r2SCAN+rVV10 run on supported Co_2 cluster on a single layer of WS2, energetically best arrangement flat on the substrate finished: d_min(Co-Co) in the cluster = 2.85 Å, shortest interatomic distance to S in the surface = 2.02 Å, Bader net charge on the supported cluster (positive = electron-deficient) = 0.89 e, Hirshfeld net spin population N↑ − N↓ of the cluster = 2.3 Bohr magnetons, cluster/support interaction energy with the isolated cluster kept at its adsorbed geometry (positive for attraction) = 3.38 eV
PBEsol ΔSCF on r2SCAN+rVV10 geometries run on am-InGaZnO4 with a surface OH concentration of 6.9 per nm², C atom (bonded to 3 H and C; one of 2 alike) of intact adsorbed iPrOH, 0.86 nm⁻² coverage (remark: not checked against measurements; one small patch, and a learned potential made the glass; the surface is metastable, as it has a lower form) finished: core-level C 1s binding-energy shift (relative to C bonded to 3 H and C in gaseous iPrOH) = -0.52 eV